Simulation summary

crystal, space group, case, method, remark, result
Co3MoSi5, I-4m2, "Co-site Ir (next to 8 Si), 1 in every 12 substituted", SevenNet-0 (machine-learned potential), -, ΔE_sub 0.39 eV
Np2Pt2In, P4/mbm, -, DFT (PBEsol), not the ground state, mean atomic volume 21.3 A^3/atom